Computed values

- MnCuSbO6 in P42nm, 121Sb Mössbauer spectrum: r2SCAN isomer shift against InSb (Sb) 7.98 mm/s, quadrupole coupling (Sb) 2.48 mm/s, field gradient Vzz (Sb) -5.66 ×10²¹ V/m², field gradient's asymmetry (Sb) 0.16
- TiRuRhSb in I-4m2, 121Sb Mössbauer spectrum: r2SCAN isomer shift against InSb (Sb) 3.39 mm/s, quadrupole coupling (Sb) -1.39 mm/s, field gradient Vzz (Sb) 3.16 ×10²¹ V/m², field gradient's asymmetry (Sb) 0.00